With PBE, we obtain for the (010) surface of SiCO4 [Cc] (7.8 Å film) a mean distance to the nearest neighbour of 1.408 Å, a distance between the film's outermost nuclei of 7.165 Å and a shortest distance between two atoms of 1.188 Å.
Calculations on a nitrogen dopant on an oxygen site (N_O) in a sheet of MgTiO3 (1 out of 18) with PBEsol (remark: doubtful) yield an ionization energy of 4.50 eV.